1. tetragonal Pt<sub>2</sub>AgCu<sub>3</sub> (No. 123): LDA density of electronic states g(E) within roughly 0.2 eV on either side of the Fermi level 0.492 states/eV per atom